DFT results

AuNb6Pt (space group Pm-3)
functional: PET-OMAD-S (machine-learned potential)
compression modulus: 188 GPa

ordered Mg0.4Cd0.4Hg0.2Se (space group Imm2)
functional: PBEsol
compression modulus: 50 GPa